DFT results

Task: estimate the HSE06 ΔSCF on r2SCAN+rVV10 geometries result for a C atom (in a molecule with no bond to the surface; bonded to 3 H and N; one of 6 alike) of intact adsorbed HfCp(NMe2)3 on amorphous SiO$_{2}$ with 4.1 Si-CH$_{3}$ groups/nm² (surface coverage 0.69 nm⁻²) (remark: its lab check passed, but had no case like this; one small patch, and a learned potential made the glass).
Answer: core-level C 1s binding energy (from the vacuum level of the adsorbate-free surface, calibrated to one measured line) 289.91 eV